DFT results

[learned potential, on a structure that it relaxed and DFT didn't] Heusler AlRu₂Ti (110) surface (space group No. 225): CO adsorption energy from a machine learning potential (structure relaxed with that potential, not DFT) = -1.93 eV
[learned potential, on a structure that it relaxed and DFT didn't] PtRh₂Sn (0001) surface (space group No. 166): CO adsorption energy from a machine learning potential (structure relaxed with that potential, not DFT) = -1.27 eV
[learned potential, on a structure that it relaxed and DFT didn't] AuIn₃Rh (10-10) surface (space group No. 156): CO adsorption energy from a machine learning potential (structure relaxed with that potential, not DFT) = -0.89 eV
[learned potential, on a structure that it relaxed and DFT didn't] AgBiMnTeO6 (space group P21), (10-2) surface, slab: large: CO adsorption energy from a machine learning potential (structure relaxed with that potential, not DFT) = -0.36 eV
[learned potential, on a structure that it relaxed and DFT didn't] Ga₄MoTi₃ (110) surface (space group No. 139): CO adsorption energy from a machine learning potential (structure relaxed with that potential, not DFT) = -1.56 eV
[learned potential, on a structure that it relaxed and DFT didn't] In₂Rh (100) surface (space group No. 123): CO adsorption energy from a machine learning potential (structure relaxed with that potential, not DFT) = -0.94 eV